Simulation summary

With r2SCAN meta-GGA, we obtain for MgZnS2 (space group Pna21) (temperature: 300) a κL along the highest-κ direction at room temperature (r2SCAN, BTE) of 13.45 W/mK, a directionally averaged lattice thermal conductivity κl at room temperature for a monoisotopic composition (Peierls–Boltzmann equation, r2SCAN) of 13.15 W/mK, a 4-phonon to total scattering rate ratio for heat-carrying modes (phonon BTE, r2SCAN, 300 K) of 8.5 %, a phonon mean free path at 50% cumulative lattice thermal conductivity at room temperature (BTE, r2SCAN) of 191.2 nm, an aa component of the lattice thermal conductivity tensor at room temperature (BTE with r2SCAN force constants) of 12.15 W/mK and a BTE-calculated b-direction phonon thermal conductivity κph at room temperature in r2SCAN of 12.62 W/mK.
Calculations on double perovskite Ba₂InSbO₆ with r2SCAN meta-GGA yield a crystallographic density Dx of 7.08 g/cm3, a decomposition energy ΔEd (compound minus competing phases) of -73 meV per atom and a cohesive energy Ec of 5.02 eV atom⁻¹. Experimentally, Ba2InSbO6 (tetragonal) has a density of 7.33 g/cm³.
Calculations on L21 Co₂CrGa with r2SCAN meta-GGA yield an elastic shear modulus of 94 GPa and a Young's modulus (Y) of 246 GPa.
With Boltzmann equation in r²SCAN, with Al's mass set to 114.8, we obtain for Al₂Si₂O₇ (space group P2₁/c, #14) (temperature: 300, mass of: Al, mass: 114.8) a coherence fraction κC/(κP + κC) at room temperature from r2SCAN BTE calculations with one element's mass modified of 1.82 %, a four-phonon contribution to the total scattering rate of heat-carrying phonons at room temperature with one element's mass modified (BTE, r2SCAN) of 4.9 %, a mean free path Λ50 at which the normalized cumulative κ_lat reaches 0.5 (r²SCAN BTE, one element's mass modified, T = 300 K) of 135.3 nm, a r2SCAN phonon thermal conductivity in the a direction at room temperature from Boltzmann transport theory with one element's mass artificially altered of 15.14 W/mK, a b-axis lattice thermal conductivity at room temperature (BTE, r2SCAN) with the atomic mass of one element changed of 14.50 W/mK and a c-axis lattice thermal conductivity at room temperature from the Boltzmann transport equation in r2SCAN with the atomic mass of one element altered of 14.17 W/mK.
With r2SCAN meta-GGA, we obtain for Hf₂Se (space group P-3m1, #164) an elastic shear modulus of 44 GPa and a Young's modulus (Y) of 118 GPa.
With r²SCAN+rVV10, we obtain for a (110)-oriented surface of La₃GaTe₆ (space group Cmc2₁, #36) an E_surf of 0.5 J/m^2.
With r2SCAN meta-GGA, we obtain for Li₅ReO₅ (space group C2/m, #12) a calculated direct gap Eg^dir of 0.26 eV.
With r²SCAN+rVV10, we obtain for Cu2CdSnTe2Se2 (space group C2) (temperature: 300, grain: 20) a phonon thermal conductivity along the c axis at room temperature from r2SCAN Boltzmann transport calculations of 4.25 W/mK.
With r2SCAN meta-GGA, we obtain for Sc₅SiTe₅ (space group C2/m, #12) a crystallographic density Dx of 5.07 g/cm3, a decomposition energy ΔEd (compound minus competing phases) of 34 meV per atom, a cohesive energy Ec of 4.59 eV atom⁻¹ and an electronic density of states at the Fermi level N(EF) of 0.28 per eV per atom.
With r²SCAN+U, we obtain for La₃Mo₂O₁₀ (space group P1, #1) a formation energy from the elements of -3.0 eV atom⁻¹.
With Boltzmann equation in r²SCAN+U, with Au's mass set to 63.5, we obtain for AuCrO4 (space group P-1) (temperature: 300, mass of: Au, mass: 63.5) (remark: without scattering by spins) a r2SCAN+U Boltzmann-transport lattice thermal conductivity κ_lat at room temperature, averaged over x, y and z, with the mass of one element artificially changed of 11.93 W/mK, a largest principal value of the r2SCAN+U BTE lattice thermal conductivity tensor at room temperature after mass substitution on one element of 14.88 W/mK, a κ_lat along the lowest-conductivity axis (T = 300 K, BTE, r²SCAN+U, mass of one atomic species changed) of 7.05 W/mK, a r²SCAN+U Boltzmann-transport phonon thermal conductivity anisotropy factor (maximum/minimum) at room temperature with one element's atomic mass altered of 2.11, an average isotopically pure lattice thermal conductivity at room temperature (BTE, r2SCAN+U, atomic mass of one element modified) of 11.95 W/mK and an a-axis lattice thermal conductivity at room temperature (BTE, r2SCAN+U, atomic mass of one element modified) of 10.65 W/mK.
Calculations on hashemite (BaCrO₄) with r2SCAN meta-GGA yield a net magnetization of 0.0 μB per atom.
Calculations on ZnAlSbTe (space group R3m, #160) with HSE06 hybrid DFT yield a κph at room temperature along the most thermally conductive direction, from the BTE at the HSE06 level of 16.01 W/mK.
With r2SCAN meta-GGA, we obtain for Ir2Si3 (space group P63/mmc) a spin polarization P of the electric current (P < 0 for minority spin) of 0.00 %, a min. plasma freq. over all directions of 4.34 eV, a largest principal plasma frequency of 6.48 eV, a product of bulk resistivity and electron mean free path of 12.3 10⁻¹⁶ Ω m², a resistivity–mean free path product along the most favorable axis of 10.2 10⁻¹⁶ Ω m² and a resistivity times electron mean free path along the axis where the product is largest of 21.4 10⁻¹⁶ Ω m².
With Meep, on r²SCAN, we obtain for Sc4AsS2 (space group Cmcm) a polarization extinction ratio (PER) of the wire grid at 365 nm of 16.2 dB and a transmission of the wire grid at 365 nm of 67 %.
Calculations on Ba₂NdSbO₆ (space group R-3, #148) with HSE06 hybrid DFT (remark: 4f levels left out) yield a calculated VBM–CBM gap of 5.8 eV.
With r2SCAN meta-GGA, we obtain for NdMn₆Ge₆ (space group P6/mmm, #191) (remark: 4f moments left out; the magnetic order is undecided) a net magnetization of 0.0 μB per atom.
Calculations on SmPdGa (space group Pnma) with r2SCAN meta-GGA yield a compression modulus of 97 GPa.
Calculations on CdSiAsP (space group Cc) with HSE06 hybrid DFT yield a calculated VBM–CBM gap of 1.8 eV.
Calculations on Zr₃AlO (space group Cmcm, #63) with r2SCAN meta-GGA yield a net magnetization of 0.0 μB per atom.
Calculations on MgPd₂In₃ (space group P-4m2, #115) with r2SCAN meta-GGA yield a compression modulus of 83 GPa.
Calculations on TiMoB (space group Cmcm, #63) with r2SCAN meta-GGA yield an elastic shear modulus of 133 GPa and a Young's modulus (Y) of 336 GPa.
With Boltzmann equation in r²SCAN+rVV10, we obtain for ordered Mg₀.₅Hg₀.₅Te (space group I-42d, #122) (temperature: 300) an orientation-averaged phonon thermal conductivity at room temperature from r²SCAN Boltzmann transport calculations of 0.71 W/mK, a lowest directional κL at room temperature (r2SCAN, phonon BTE) of 0.70 W/mK, a ratio of maximum to minimum directional lattice thermal conductivity at room temperature from the Boltzmann transport equation with the r2SCAN functional of 1.03, a ⟨Γ/ω⟩ (phonon BTE, r2SCAN, 300 K) of 4.93 % and a proportion of κL due to wave-like phonon tunnelling at room temperature (Boltzmann equation, r2SCAN) of 12.10 %.
Calculations on Y₂MgNi₂ (space group P4/mbm, #127) with r2SCAN meta-GGA yield a crystallographic density Dx of 5.25 g/cm3, a decomposition energy ΔEd (compound minus competing phases) of 5 meV per atom, a cohesive energy Ec of 4.17 eV atom⁻¹ and an electronic density of states at the Fermi level N(EF) of 0.72 per eV per atom.
With HSE06 hybrid DFT, we obtain for LiAsF₆·3H₂O (space group P6₃mc, #186) a calculated VBM–CBM gap of 6.3 eV.
Calculations on Zn₄OTe₃ (space group P-43m, #215) with HSE06 hybrid DFT yield a lattice contribution to the a-axis thermal conductivity at room temperature (HSE06 + BTE) of 3.03 W/mK, a lattice thermal conductivity along the b axis at room temperature from the Boltzmann transport equation with HSE06 of 3.03 W/mK, a κL,c (300 K, BTE, HSE06) of 3.03 W/mK, a thermal-conductivity-weighted median phonon mean free path at room temperature from HSE06 BTE calculations of 28.7 nm, an average lattice thermal conductivity without isotope scattering at room temperature from the Boltzmann transport equation using HSE06 of 3.09 W/mK and a relative weight of the four-phonon channel in the scattering of phonons that carry heat, from HSE06-based Boltzmann transport at room temperature of 18.4 %.
With r2SCAN meta-GGA, we obtain for MgAg₅Al₂ (space group Fmm2, #42) a Fermi velocity (RMS average) of 11.24 10⁵ m/s, a plasma energy along the a direction of 7.67 eV, a plasma frequency ωp along b of 7.20 eV and a plasma frequency along the c axis of 7.03 eV.
Calculations on perovskite ScCrO₃ with r²SCAN+U (remark: without LO-TO splitting) yield a highest-frequency Γ mode without LO–TO splitting of 714 cm⁻¹.
Calculations on cubic NbC with phonons alone in r²SCAN, at 300 K yield an electron MFP at room temperature from r²SCAN of 3.2 nm.
With r2SCAN meta-GGA, we obtain for Sr3Cu2Ge3 (space group Cmcm) an e-ph-limited resistivity at room temperature, minimised over current direction of 42.15 uOhm cm.
With r2SCAN meta-GGA, we obtain for Cu₂CdGeSe₃S (space group Cm, #8) an aa component of the lattice thermal conductivity tensor at room temperature (BTE with r2SCAN force constants) of 4.41 W/mK, a BTE-calculated b-direction phonon thermal conductivity κph at room temperature in r2SCAN of 3.91 W/mK, a phonon thermal conductivity along the c axis at room temperature from r2SCAN Boltzmann transport calculations of 4.04 W/mK, a phonon mean free path at 50% cumulative lattice thermal conductivity at room temperature (BTE, r2SCAN) of 160.3 nm, a directionally averaged lattice thermal conductivity κl at room temperature for a monoisotopic composition (Peierls–Boltzmann equation, r2SCAN) of 4.01 W/mK and a Γ_4ph/Γ_total of heat-carrying phonons (r2SCAN, 300 K) of 15.2 %.
Calculations on MgPt3Ga3 (space group R3m) with r2SCAN meta-GGA yield a minimum over directions of the r2SCAN phonon-limited resistivity ρ at room temperature of 13.55 uOhm cm, a ρ_max/ρ_min over crystal directions in r2SCAN of 2.56, a r2SCAN electron-phonon resistivity at 77 K in the Ziman approximation of 3.56 uOhm cm, a temperature coefficient of the phonon-limited resistivity at room temperature of 0.346 % per K, a Drude relaxation time at room temperature (r2SCAN) of 12.2 fs and an unscreened plasma frequency ωp from the r²SCAN functional of 4.85 eV.